When monoclinic CoNi3Ge2Si2 (Pm, No. 6) is calculated with r2SCAN, the lattice constant a is 5.269 Å, the lattice constant b is 3.281 Å, the lattice constant c is 5.764 Å, the density is 7.273 g/cm³, the mean distance to the nearest neighbour is 2.290 Å and the β of the conventional cell is 90.07 °.

When GeSi3 (C2/m) (+0.75% uniaxial strain along [100]) is calculated with PBE, the energy relative to the unstrained cell is 0.588 meV/atom and the uniaxial stress, positive in tension is 1.191 GPa.

We ran PBEsol on monoclinic In2PAs (Pm, No. 6) (Pm order with 56% unlike pairs) and found that its formation energy is -0.2 eV/atom.

We ran GW (G0W0 from PBE) on HfSiC2 (P3m1) (-1.5% biaxial strain in the (11-20) plane) and found that its calculated smallest direct gap is 1.345 eV.